Computed values

With GGA-PBEsol, we obtain for cubic RbPbI$_3$ a hole conductivity effective mass (directional harmonic mean) of 0.107 m₀, a Hill shear modulus of 7.00 GPa, a VRH Young's modulus of 18.51 GPa, an elastic modulus C$_{11}$ of 43.55 GPa and an elastic modulus C$_{12}$ of 4.24 GPa.
With GGA-PBE, we obtain for SnSi$_5$C$_6$ (Cm) (-2% biaxial strain in the (001) plane) a hole conductivity effective mass (directional harmonic mean) of 0.499 m₀, a strain energy per atom of 15.03 meV per atom and a half-trace of the in-plane stress tensor (compression negative) of -11.06 GPa.
Calculations on InGaAlN$_3$ (Imm2) with GGA-PBEsol yield a hole conductivity effective mass (directional harmonic mean) of 0.368 m₀, a Hill shear modulus of 85.19 GPa, a VRH Young's modulus of 219.4 GPa, a Voigt-Reuss-Hill Poisson ratio ν$_{VRH}$ of 0.288 and an empirically predicted hardness H$_V$ of 12.86 GPa.
Calculations on HgZn$_4$Se$_4$Te (Imm2) (+2.4% biaxial strain in the (001) plane, other dimensions held) with PBEsol+D3 yield a hole conductivity effective mass (directional harmonic mean) of 0.150 m₀, a strain energy per atom of 11.41 meV per atom and a half-trace of the in-plane stress tensor (compression negative) of 2.905 GPa.
Calculations on Li8CeO6 (R-3) with mBJ yield a hole conductivity effective mass (directional harmonic mean) of 2.676 m₀.
Calculations on AlB$_3$N$_3$P (P3m1) with PBE+D3(BJ) yield a hole conductivity effective mass (directional harmonic mean) of 0.475 m₀.
Calculations on Y6InGaN8 (C2/m) with GGA-PBEsol yield a hole conductivity effective mass (directional harmonic mean) of 0.584 m₀.
Calculations on NaLi3H4 (Pmmm) (-1.5% biaxial strain in the (100) plane) with mBJ (remark: doubtful) yield a hole conductivity effective mass (directional harmonic mean) of 1.134 m₀.
Calculations on Cu$_2$GaAlSe$_4$ (I-4) (+1.5% uniaxial strain along [100]) with GGA-PBE yield a hole conductivity effective mass (directional harmonic mean) of 0.211 m₀.
Calculations on LuSH (P4/nmm) (on the lattice of LaSH) with LDA (VWN) yield a hole conductivity effective mass (directional harmonic mean) of 0.551 m₀.
Calculations on Sr2CaMoO6 (Fm-3m) with GGA-PBE (remark: doubtful) yield a hole conductivity effective mass (directional harmonic mean) of 1.581 m₀.
With GGA-PBE, we obtain for ScAlO$_3$ (I4/mcm) (remark: doubtful) a hole conductivity effective mass (directional harmonic mean) of 1.113 m₀.
Calculations on TaNb$_2$VO$_{10}$ (Amm2) with GGA-PBEsol (remark: doubtful) yield a hole conductivity effective mass (directional harmonic mean) of 3.007 m₀.
With GFN1-xTB (tight binding), we obtain for ZrGeSi$_4$N$_8$ (Pm) (-2.4% biaxial strain in the (001) plane) (remark: doubtful) a hole conductivity effective mass (directional harmonic mean) of 2.227 m₀.
Calculations on AlCl3 (#12) (-2.4% biaxial strain parallel to (001)) with PBE+D3 yield a hole conductivity effective mass (directional harmonic mean) of 1.548 m₀, a strain energy per atom of 8.587 meV per atom and a half-trace of the in-plane stress tensor (compression negative) of -2.663 GPa.
With GGA-PBEsol, we obtain for ZnN$_2$O$_6$ (Pa-3) (+3% uniaxial strain along [111]) a hole conductivity effective mass (directional harmonic mean) of 3.431 m₀, a strain energy per atom of 1.575 meV per atom and a uniaxial stress (tension positive) of 1.808 GPa.
With r²SCAN, we obtain for LuAlO$_3$ (R3c) (remark: doubtful) a hole conductivity effective mass (directional harmonic mean) of 0.922 m₀.
With GGA-PBE, we obtain for LiNaTa$_2$O$_6$ (R3) a hole conductivity effective mass (directional harmonic mean) of 2.708 m₀.
Calculations on Y$_2$GeSiO$_7$ (Cm) with DFT-LDA (remark: doubtful) yield a hole conductivity effective mass (directional harmonic mean) of 2.964 m₀.
With GGA-PBE, we obtain for SrCaZr2O6 (Pmm2) (remark: doubtful) a hole conductivity effective mass (directional harmonic mean) of 1.880 m₀.
Calculations on AlGaZnO$_4$ (R3m) with GGA-PBEsol (remark: doubtful) yield a hole conductivity effective mass (directional harmonic mean) of 1.189 m₀.
Calculations on BaCaSn$_2$O$_6$ (Imm2) with RPBE (remark: doubtful) yield a hole conductivity effective mass (directional harmonic mean) of 2.268 m₀.
Calculations on Ca$_2$Mg$_4$SbBi$_3$ (P3m1) (on the lattice of Ca2Mg4AsBi3) with GGA-PBEsol yield a hole conductivity effective mass (directional harmonic mean) of 0.159 m₀.
With GGA-PBE, we obtain for Mg$_3$Zn$_3$SSe$_5$ (Cm) (+0.75% biaxial strain in the (001) plane) a hole conductivity effective mass (directional harmonic mean) of 0.359 m₀, a strain energy per atom of 0.767 meV per atom and a half-trace of the in-plane stress tensor (compression negative) of 0.727 GPa.
Calculations on Sc$_2$GaAlO$_6$ (R3) (-3% biaxial strain in the (0001) plane) with GGA-PBEsol (remark: doubtful) yield a hole conductivity effective mass (directional harmonic mean) of 4.133 m₀.
With revPBE, we obtain for YAlN2 (P3m1) a hole conductivity effective mass (directional harmonic mean) of 2.020 m₀, a Hill shear modulus of 44.07 GPa, a VRH Young's modulus of 118.6 GPa, an elastic modulus C$_{11}$ of 190.8 GPa and an elastic modulus C$_{12}$ of 83.60 GPa.
Calculations on InGaAlP3 (Imm2) (+3% biaxial strain in the (001) plane) with GGA-PBE yield a hole conductivity effective mass (directional harmonic mean) of 0.268 m₀, a strain energy per atom of 13.59 meV per atom and a half-trace of the in-plane stress tensor (compression negative) of 3.072 GPa.
Calculations on Cd3ZnSe3Te (P3m1) with GGA-PBE yield a hole conductivity effective mass (directional harmonic mean) of 0.209 m₀.
With mBJ, we obtain for Ba$_3$Sn$_2$ (P4$_3$2$_1$2) (-1% uniaxial strain along [001]) a hole conductivity effective mass (directional harmonic mean) of 0.875 m₀.
With r²SCAN, we obtain for Tl$_2$LiInCl$_6$ (P4/mmm) a hole conductivity effective mass (directional harmonic mean) of 1.173 m₀.
Calculations on LaScO$_3$ (C2/m) (at 3 GPa) with GGA-PBE (remark: doubtful) yield a hole conductivity effective mass (directional harmonic mean) of 1.944 m₀.
Calculations on LaLuNb2O8 (C2) with GGA-PBEsol (remark: doubtful) yield a hole conductivity effective mass (directional harmonic mean) of 1.665 m₀.